Formula & Symmetry & Functional & Absorption cross section per particle volume (C_abs/V) for a small sphere immersed in water, 400 to 700 nm [μm²/μm³] & Absorption cross section per particle volume (C_abs/V) for a small sphere immersed in water, 700 to 1350 nm [μm²/μm³] \\
\hline
Ti2Nb2Mo3 & C2/m & r2SCAN meta-GGA & 11 & 3.5 \\